Calculated properties

monoclinic HfO2, silicon–vacancy complex (Si_Hf–V_Hf), charge -3, spin 1/2, about C1 symmetry, nucleus: Hf with 7 O at 2.04 to 2.24 Å, 2.21 Å from the atom with the most spin / HSE06 hybrid DFT (remark: the isotropic part lacks core polarization) / hafnium-177 hyperfine interaction tensor eigenvalue closest to zero: -17.0 MHz / intermediate-magnitude principal value of the ¹⁷⁷Hf hyperfine tensor: -17.7 MHz / principal component of A(¹⁷⁷Hf) with the largest absolute value: -19.3 MHz